{"compound": "yttrium hafnium nitride YHf3N4", "space_group": "P63/mmc, #194", "system": "point defect Be_i", "method": "r2SCAN", "remark": "with one N atom pushed out of its site", "volume that one added Be atom takes up [Å³]": 17.4}
{"compound": "Lu2O3", "space_group": "Ia-3", "system": "interstitial Be", "method": "r2SCAN", "volume that one added Be atom takes up [Å³]": 12.1, "change of the cell's net moment with one Be atom added [μB]": 0.00}